DFT-r2SCAN run on AlO3Sc4 (space group P6_3/mmc) finished: avg. imaginary dielectric constant from band-to-band transitions (800–2500 nm) = 48.6, volume-normalized absorption cross-section of a small spherical particle in water, averaged over λ = 700–1350 nm = 3.8 μm² per μm³, volume-normalized absorption cross-section of a small spherical particle in water, averaged over λ = 400–700 nm = 37.9 μm² per μm³
DFT-r2SCAN run on AlCoGa (space group Pnma) finished: avg. imaginary dielectric constant from band-to-band transitions (800–2500 nm) = 27.4, volume-normalized absorption cross-section of a small spherical particle in water, averaged over λ = 700–1350 nm = 6.6 μm² per μm³, volume-normalized absorption cross-section of a small spherical particle in water, averaged over λ = 400–700 nm = 15.1 μm² per μm³
DFT-r2SCAN run on Cd17Sr2 (space group R-3m) finished: avg. imaginary dielectric constant from band-to-band transitions (800–2500 nm) = 61.8, volume-normalized absorption cross-section of a small spherical particle in water, averaged over λ = 700–1350 nm = 2.7 μm² per μm³, volume-normalized absorption cross-section of a small spherical particle in water, averaged over λ = 400–700 nm = 10.8 μm² per μm³
DFT-r2SCAN run on TiGaAl2 (space group I4/mmm) finished: avg. imaginary dielectric constant from band-to-band transitions (800–2500 nm) = 14.5, volume-normalized absorption cross-section of a small spherical particle in water, averaged over λ = 700–1350 nm = 4.7 μm² per μm³, volume-normalized absorption cross-section of a small spherical particle in water, averaged over λ = 400–700 nm = 8.5 μm² per μm³
DFT-r2SCAN run on C2TaZr (space group R-3m) finished: avg. imaginary dielectric constant from band-to-band transitions (800–2500 nm) = 14.2, volume-normalized absorption cross-section of a small spherical particle in water, averaged over λ = 700–1350 nm = 12.4 μm² per μm³, volume-normalized absorption cross-section of a small spherical particle in water, averaged over λ = 400–700 nm = 14.7 μm² per μm³
DFT-r2SCAN run on Al3LaPt (space group I4mm) finished: avg. imaginary dielectric constant from band-to-band transitions (800–2500 nm) = 37.1, volume-normalized absorption cross-section of a small spherical particle in water, averaged over λ = 700–1350 nm = 5.4 μm² per μm³, volume-normalized absorption cross-section of a small spherical particle in water, averaged over λ = 400–700 nm = 17.9 μm² per μm³
DFT-r2SCAN run on aluminium (space group P6_3/mmc) finished: avg. imaginary dielectric constant from band-to-band transitions (800–2500 nm) = 96.4, volume-normalized absorption cross-section of a small spherical particle in water, averaged over λ = 700–1350 nm = 0.7 μm² per μm³, volume-normalized absorption cross-section of a small spherical particle in water, averaged over λ = 400–700 nm = 2.7 μm² per μm³
DFT-r2SCAN run on IrRh6RuV (space group Fmm2) finished: avg. imaginary dielectric constant from band-to-band transitions (800–2500 nm) = 109.0, volume-normalized absorption cross-section of a small spherical particle in water, averaged over λ = 700–1350 nm = 1.7 μm² per μm³, volume-normalized absorption cross-section of a small spherical particle in water, averaged over λ = 400–700 nm = 6.3 μm² per μm³
DFT-r2SCAN run on Hg2In3 (space group I4/mmm) finished: avg. imaginary dielectric constant from band-to-band transitions (800–2500 nm) = 29.9, volume-normalized absorption cross-section of a small spherical particle in water, averaged over λ = 700–1350 nm = 1.5 μm² per μm³, volume-normalized absorption cross-section of a small spherical particle in water, averaged over λ = 400–700 nm = 7.1 μm² per μm³
r2SCAN+D4 run on As2Sb4Te3 (space group P-3m1) finished: avg. imaginary dielectric constant from band-to-band transitions (800–2500 nm) = 96.9
DFT-r2SCAN run on GeIr4Sn7 (space group P-43m) finished: avg. imaginary dielectric constant from band-to-band transitions (800–2500 nm) = 25.5, volume-normalized absorption cross-section of a small spherical particle in water, averaged over λ = 700–1350 nm = 6.4 μm² per μm³, volume-normalized absorption cross-section of a small spherical particle in water, averaged over λ = 400–700 nm = 20.1 μm² per μm³
DFT-r2SCAN run on Al4GaMg (space group Cmcm) finished: avg. imaginary dielectric constant from band-to-band transitions (800–2500 nm) = 130.8, volume-normalized absorption cross-section of a small spherical particle in water, averaged over λ = 700–1350 nm = 0.7 μm² per μm³, volume-normalized absorption cross-section of a small spherical particle in water, averaged over λ = 400–700 nm = 2.3 μm² per μm³
DFT-r2SCAN run on NbMo2Al (space group Fm-3m) finished: avg. imaginary dielectric constant from band-to-band transitions (800–2500 nm) = 47.6, volume-normalized absorption cross-section of a small spherical particle in water, averaged over λ = 700–1350 nm = 4.6 μm² per μm³, volume-normalized absorption cross-section of a small spherical particle in water, averaged over λ = 400–700 nm = 10.3 μm² per μm³
DFT-r2SCAN run on B2 MoW finished: avg. imaginary dielectric constant from band-to-band transitions (800–2500 nm) = 37.0, volume-normalized absorption cross-section of a small spherical particle in water, averaged over λ = 700–1350 nm = 4.7 μm² per μm³, volume-normalized absorption cross-section of a small spherical particle in water, averaged over λ = 400–700 nm = 9.6 μm² per μm³
r2SCAN+rVV10 run on Ba2IrNi2 (space group R-3m) finished: avg. imaginary dielectric constant from band-to-band transitions (800–2500 nm) = 22.0, volume-normalized absorption cross-section of a small spherical particle in water, averaged over λ = 700–1350 nm = 7.0 μm² per μm³, volume-normalized absorption cross-section of a small spherical particle in water, averaged over λ = 400–700 nm = 19.1 μm² per μm³
r2SCAN+D4 run on GeSb4Te4 (space group P-3m1) finished: avg. imaginary dielectric constant from band-to-band transitions (800–2500 nm) = 42.5
DFT-r2SCAN run on Ge3Y (space group Cmmm) finished: avg. imaginary dielectric constant from band-to-band transitions (800–2500 nm) = 45.1, volume-normalized absorption cross-section of a small spherical particle in water, averaged over λ = 700–1350 nm = 3.1 μm² per μm³, volume-normalized absorption cross-section of a small spherical particle in water, averaged over λ = 400–700 nm = 14.9 μm² per μm³
DFT-r2SCAN run on Ir2Ni2Rh (space group C2/m) finished: avg. imaginary dielectric constant from band-to-band transitions (800–2500 nm) = 104.9, volume-normalized absorption cross-section of a small spherical particle in water, averaged over λ = 700–1350 nm = 1.8 μm² per μm³, volume-normalized absorption cross-section of a small spherical particle in water, averaged over λ = 400–700 nm = 7.9 μm² per μm³
DFT-r2SCAN run on Ir4Si5 (space group P2_1/m) finished: avg. imaginary dielectric constant from band-to-band transitions (800–2500 nm) = 6.5, volume-normalized absorption cross-section of a small spherical particle in water, averaged over λ = 700–1350 nm = 5.5 μm² per μm³, volume-normalized absorption cross-section of a small spherical particle in water, averaged over λ = 400–700 nm = 6.9 μm² per μm³
r2SCAN+rVV10 run on vanadium(IV) carbide (space group P6_3/mmc) finished: avg. imaginary dielectric constant from band-to-band transitions (800–2500 nm) = 46.8, volume-normalized absorption cross-section of a small spherical particle in water, averaged over λ = 700–1350 nm = 4.9 μm² per μm³, volume-normalized absorption cross-section of a small spherical particle in water, averaged over λ = 400–700 nm = 12.2 μm² per μm³
DFT-r2SCAN run on In2GeTe3 (space group Immm) finished: avg. imaginary dielectric constant from band-to-band transitions (800–2500 nm) = 24.4, volume-normalized absorption cross-section of a small spherical particle in water, averaged over λ = 700–1350 nm = 5.5 μm² per μm³, volume-normalized absorption cross-section of a small spherical particle in water, averaged over λ = 400–700 nm = 10.7 μm² per μm³
DFT-r2SCAN run on Pd2SrZn2 (space group I4/mmm) finished: avg. imaginary dielectric constant from band-to-band transitions (800–2500 nm) = 42.9, volume-normalized absorption cross-section of a small spherical particle in water, averaged over λ = 700–1350 nm = 5.0 μm² per μm³, volume-normalized absorption cross-section of a small spherical particle in water, averaged over λ = 400–700 nm = 25.3 μm² per μm³